Q: What does r2SCAN+rVV10//rev-vdW-DF2 give for NH₃* on mixed Ru/Si-terminated RuSi(110) (CsCl structure) (remark: the same calculation in rev-vdW-DF2 missed its lab check)?
A: The surface binding energy of the adsorbate, E_b (negative if bound) is -1.10 eV.

Task: estimate the RPBE//rev-vdW-DF2 result for Al(CH3CH(CH2)CH3)I2 adsorbed on Al-terminated Al3Ti(110) (remark: the same calculation in rev-vdW-DF2 missed its lab check; an adsorbate has partly split; some starts fell apart, so it may be short-lived).
Answer: surface binding energy of the adsorbate, E_b (negative if bound) -0.84 eV and formation energy referenced to solid Al and gas-phase CH₄, HI and H₂ 0.40 eV

Q: What does r2SCAN+rVV10 give for HNMe2 adsorbed on α-cristobalite SiO2(101) with 4.9 single silanols per nm² (coverage 0.61 per nm², intact) (remark: this method missed its lab check)?
A: The adsorption energy, negative when adsorption is favourable is -0.89 eV.

Q: What does optB88-vdW//rev-vdW-DF2 give for HF adsorbate on the silicon-terminated (111) face of TiSi₂ in the C54 structure (remark: the same calculation in rev-vdW-DF2 missed its lab check)?
A: The surface binding energy of the adsorbate, E_b (negative if bound) is -0.22 eV.

Q: What does rev-vdW-DF2//r2SCAN+rVV10 give for Hf(NMe2)4 adsorbed on amorphous InGaZnO4 with 6.9 OH per nm² (intact molecule, surface coverage 0.86 nm^-2) (remark: not checked against measurements; one small patch, and a learned potential made the glass; the surface is metastable, as it has a lower form)?
A: The adsorption energy, negative when adsorption is favourable is -2.26 eV.

Task: estimate the r2SCAN+rVV10 result for HF adsorbed on a diamond (111) slab with each outermost C capped by one H (intact molecule, surface coverage 1.14 nm^-2) (remark: not checked against measurements).
Answer: adsorption energy, negative when adsorption is favourable -0.13 eV

Q: What does r2SCAN+rVV10//rev-vdW-DF2 give for H₂ adsorbed on Ir(111) already carrying 7.8 F adatoms per square nanometre (1.03 nm² of surface per periodic cell) (remark: the same calculation in rev-vdW-DF2 missed its lab check on clean surfaces; an adsorbed state may be short-lived)?
A: The surface binding energy of the adsorbate, E_b (negative if bound) is -0.96 eV.

Task: estimate the rev-vdW-DF2 result for trimethyl(pyrrolidino)silane adsorbed on TiN(111), with a full layer of O in the places of the next N (intact molecule, surface coverage 1.08 nm^-2) (remark: not checked against measurements; an idealized termination; a bond of the surface opens).
Answer: adsorption energy, negative when adsorption is favourable -1.34 eV

Task: estimate the ωB97M-V//r2SCAN+rVV10 result for SiCl₄ on hydroxylated monoclinic HfO₂(1̄11) with 2.3 terminal and 2.3 bridging OH per nm² (intact molecule, surface coverage 0.76 nm^-2) (remark: not checked against measurements; at best metastable, as a reacted form is lower in r2SCAN+rVV10).
Answer: adsorption energy, negative when adsorption is favourable -1.40 eV

Q: What does RPBE-D3//r2SCAN+rVV10 give for WF6 adsorbed on fluorinated bixbyite In2O3(111), with 3.4 bridging F per nm² (coverage 0.56 per nm², intact) (remark: not checked against measurements; at best metastable, as a reacted form is lower in r2SCAN+rVV10; a bond of the surface opens)?
A: The adsorption energy, negative when adsorption is favourable is -0.35 eV.

Q: What does rev-vdW-DF2 give for the SiCl(CH₃)₃ adsorbate on Cu(111) (remark: this method missed its lab check)?
A: The surface binding energy of the adsorbate, E_b (negative if bound) is -0.44 eV and the ΔE_f [CH₄(g)/SiH₄(g)/HCl(g)/H₂(g) reference] is -0.78 eV.

Q: What does rev-vdW-DF2 give for WCl₆ on clean NiAl(110) (intact molecule, surface coverage 1.08 nm^-2) (remark: the same calculation in r2SCAN+rVV10 missed its lab check; partly dissociated, with a bond stretched by over 18%; at best metastable, as a reacted form is lower in r2SCAN+rVV10)?
A: The adsorption energy, negative when adsorption is favourable is -2.34 eV.

Task: estimate the HSE06-D3//r2SCAN+rVV10 result for SiMe2(NMe2)2 adsorbed on Si0.5Ge0.5(100), with OH on each dimer's Si and H on its Ge, on alternate sides of the row (intact molecule, surface coverage 0.82 nm^-2) (remark: not checked against measurements; one random arrangement of the alloy).
Answer: adsorption energy, negative when adsorption is favourable -0.94 eV

Task: estimate the rev-vdW-DF2//r2SCAN+rVV10 result for Hf(NEtMe)4 adsorbed on bare Si(100), with buckled dimers (p(2×2)) (intact molecule, surface coverage 0.42 nm^-2) (remark: the same calculation in r2SCAN+rVV10 missed its lab check).
Answer: adsorption energy, negative when adsorption is favourable -3.70 eV

Q: What does rev-vdW-DF2//r2SCAN+rVV10 give for tricarbonyl(2,3-dimethylbutadiene)ruthenium adsorbed on hydroxylated monoclinic ZrO2(-111), with 4.5 bridging OH per nm² (intact molecule, surface coverage 0.75 nm^-2) (remark: not checked against measurements)?
A: The adsorption energy, negative when adsorption is favourable is -0.74 eV.

Task: estimate the rev-vdW-DF2 result for CH3CH2OH adsorbed on Co(0001) (remark: this method missed its lab check).
Answer: surface binding energy of the adsorbate, E_b (negative if bound) -0.64 eV and formation energy relative to CH₄(g), H₂O(g) and H₂(g) 1.03 eV